{"compound": "orthorhombic IrSbTe", "space_group": "Pmn21", "method": "r2SCAN+rVV10", "shear modulus of elasticity [GPa]": 78, "E [GPa]": 196}
{"compound": "(10-11)-oriented rhombohedral Sn7Ge24TcTe32 surface", "space_group": "R3m", "method": "r2SCAN+rVV10", "surface energy γ [J/m2]": 0.37}
{"compound": "triclinic Cs4TaAsS3", "space_group": "P1", "method": "HSE06+D3", "theoretical Eg [eV]": 2.62}
{"compound": "YPt3Be2", "space_group": "P6/mmm", "method": "DFT (r2SCAN)", "theoretical Eg [eV]": 0.00}
{"compound": "half-Heusler TaRuSb", "method": "r2SCAN+rVV10", "bulk modulus K [GPa]": 197}
{"compound": "ScGaO3", "space_group": "P63cm", "system": "(11-20) surface", "method": "DFT (r2SCAN)", "E_vac − E_VBM [eV]": 6.68}
{"compound": "tetragonal Pd3Pt5Au4", "space_group": "P4/mmm", "method": "DFT (r2SCAN)", "ΔEf [eV/atom]": -0.03}
{"compound": "PtGe2", "space_group": "Cmce", "method": "DFT (r2SCAN)", "magnetization M [μ_B/atom]": 0.00}
{"compound": "Fe15Pd44B", "space_group": "P4/m", "method": "DFT (r2SCAN)", "ΔEf [eV/atom]": -0.13}
{"compound": "orthorhombic GdMnSc30Te16S32", "space_group": "Pmm2", "method": "r2SCAN+rVV10", "atomic volume [Å3/atom]": 24.9}
{"compound": "hexagonal TaReSi4", "space_group": "P6422", "method": "DFT (r2SCAN)", "theoretical density [g/cm3]": 9.81, "decomposition energy ΔEd (compound minus competing phases) [meV per atom]": 87, "cohesion energy [eV/atom]": 6.03}
{"compound": "rhombohedral Bi2Se2S", "space_group": "R-3m", "method": "r2SCAN+rVV10", "theoretical density [g/cm3]": 7.20, "decomposition energy ΔEd (compound minus competing phases) [meV per atom]": -1, "cohesion energy [eV/atom]": 3.16}
{"compound": "monoclinic Cs4Li3MgSbTe3", "space_group": "P21/m", "method": "HSE06+D3", "magnetization M [μ_B/atom]": 0.00}
{"compound": "tetragonal NaCu15Zn8Sn8S32", "space_group": "P-4", "method": "r2SCANh", "ΔEf [eV/atom]": -0.63}
{"compound": "CsCuAl2Se4", "space_group": "Ima2", "system": "(100) surface", "method": "DFT (r2SCAN)", "surface energy γ [J/m2]": 0.17}
{"compound": "tetragonal ZrPdP2", "space_group": "P4/nmm", "method": "DFT (r2SCAN)", "magnetization M [μ_B/atom]": 0.00}